{"formula": "Ag2Cu3(101) surface", "sg": "I4/mmm", "case": "8.2 Å film", "xc": "DFT-LDA", "density of states within about 0.2 eV of the Fermi energy [states/eV per atom]": 0.351}
{"formula": "HfNb2Mo(110) surface", "sg": "P4/mmm", "case": "9.1 Å film", "xc": "r2SCAN+SOC", "surface energy σ [J/m2]": 2.1}
{"formula": "C15 CePt2", "case": "La_Ce defect, 25% La", "xc": "GGA-PBEsol", "net μ_spin per cell [μ_B]": 1.796, "largest atomic spin magnetic moment [μ_B]": 0.542}
{"formula": "Nb2Pd9Bi", "sg": "P4/mmm", "case": "v_Pd⁰ defect (site 4 of 4), 24-atom cell", "xc": "vdW-DF3-opt2", "density of states within about 0.4 eV of the Fermi energy [states/eV per atom]": 0.746}
{"formula": "NaBaHgBi(110) surface", "sg": "F-43m", "case": "11.3 Å film", "xc": "HSE", "ionization potential [eV]": 3.5}
{"formula": "BaZnAlSi2(100) surface", "sg": "I-4m2", "case": "4.4 Å film", "xc": "r2SCAN+SOC", "surface energy σ [J/m2]": 0.8}
{"formula": "Cr7Se8", "sg": "C2/m", "case": "Br_Se defect (site 1 of 3), 1 in 16", "xc": "GGA-PBEsol", "energy of substitution [eV]": 0.5}
{"formula": "Sc4Pd2AuIn", "sg": "R-3m", "xc": "GGA-PBEsol", "bulk modulus K [GPa]": 108}
{"formula": "InAl2NP2", "sg": "Imm2", "xc": "r2SCANh", "calculated band gap Eg [eV]": 1.8}
{"formula": "RuNbO4", "sg": "P-421m", "case": "F substituting for O (next to 1 Nb and 2 Ru), 1 in 16", "xc": "r2SCAN+D3(BJ)-ATM", "energy of substitution [eV]": -0.2}
{"formula": "HfZrGe2(110) surface", "sg": "Pmc2_1", "case": "9.4 Å film", "xc": "PET-OMAD-S (machine-learned potential)", "surface energy σ [J/m2]": 1.8}
{"formula": "Ti4AlSiN2(11-20) surface", "sg": "P-6m2", "case": "4.4 Å film", "xc": "DFT-LDA", "remark": "doubtful: it includes the strain energy of another functional's geometry", "surface energy σ [J/m2]": 2.5}